{"compound": "In2NAs", "space_group": "P3m1, No. 156", "method": "r2SCAN+SOC", "volume [Å³/atom]": 21.4}
{"compound": "ScSnIO6", "space_group": "P312", "method": "WC", "remark": "doubtful: it relaxed to a cell whose proportions differ from the given one's by over 8%", "volume [Å³/atom]": 12.6}
{"compound": "V4NiPd", "space_group": "Cmmm", "system": "+3% biaxial strain in the (001) plane", "method": "r2SCAN+rVV10", "volume [Å³/atom]": 13.0}
{"compound": "CuNi2PdSc4", "space_group": "R-3m, No. 166", "system": "under biaxial strain of -0.5% in the (10-10) plane", "method": "MACE-MPA-0 (machine-learned potential)", "volume [Å³/atom]": 16.8}